- second transition state in the aqueous cleavage of the Si-Si bond of SiH-Si at a corner of a ten-atom cage cut from silicon and capped with H, as on a (111) face (a cluster model of silicon) by F⁻ with NH4⁺, 3 further explicit waters, etchant at 1 mol/L, its parts already together, direct path with no adduct; at this point: Si-O forms and H transfer: B3LYP-D4/C-PCM Si-Si distance (bond to the leaving group) 4.327 Å, magnitude of the imaginary frequency 851 cm-1, Si-O distance (forming bond) 2.036 Å, angle between the forming bond and the bond to the leaving group 41 degrees
- bare AlN(10-10) surface, C atom (in C6H16NSi; bonded to H, 2 C and N; one of 2 alike) of reacted SiH3(NiPr2) (split into C6H16NSi (on Al and N) and H (on Al)), 1.08 nm⁻² coverage: r²SCAN ΔSCF on r²SCAN+rVV10 geometries (remark: its lab check passed, but had no case like this; other products may be lower) core-level C 1s binding energy (from the vacuum level of the adsorbate-free surface, calibrated to one measured line) 291.63 eV
- a single Co adatom at an A step (with a square microfacet) of Ru(0001): PBEsol energy at the step's foot relative to the terrace -0.987 eV
- monoclinic HfO2 in P21/c, Nb on Hf's site next to interstitial F, charge -1, spin 1/2, about C1 symmetry, nucleus: O with 1 Nb at 2.02 Å and 2 Hf at 2.08 to 2.13 Å, 2.02 Å from the atom with the most spin: HSE06 principal ¹⁷O hyperfine value (smallest in size) -3.57 MHz, principal ¹⁷O hyperfine value (middle in size) 5.77 MHz, principal ¹⁷O hyperfine value (largest in size) 7.95 MHz, core-polarization part of the isotropic ¹⁷O hyperfine coupling 0.23 MHz
- niobium carbide in Fm-3m, No. 225, Ni substituting for C: r²SCAN Bader charge of Ni -1.08 e, magnetic moment of Ni 0 μB, relaxation volume 6.7 Å³, shortest Ni-Nb distance 2.39 Å
- Al7BN8 in Cm, interstitial Pd, an ordered alloy: G₀W₀@r²SCAN + r²SCAN relaxation energies (remark: a lower state may be missing; less sure for a partly filled d or f shell; the host's gap may be too narrow; not converged with the cell's size; not checked against measurements) transition level above valence band (+2/+1) 1.02 eV, transition level above valence band (+1/0) 1.77 eV
- second intermediate in the aqueous cleavage of the Si-N bond of Si(NH2)2(OH)-NH2 (a cluster model of silicon nitride) by OH⁻ with N(CH3)4⁺, 3 further explicit waters, etchant at 1 mol/L, its parts already together, associative path; at this point: adduct: B3LYP-D4/C-PCM Si-N distance (bond to the leaving group) 2.155 Å
- MgO in Fm-3m, N on O's site next to Na on Mg's site, in its lowest form at each charge: r²SCAN (remark: the supercell may bias an open shell's anisotropy; not checked against measurements) lowest principal value of the elastic dipole (positive if it expands the crystal) (charge 0) 5.0 eV, middle principal value of the elastic dipole (positive if it expands the crystal) (charge 0) 7.6 eV, highest principal value of the elastic dipole (positive if it expands the crystal) (charge 0) 11.8 eV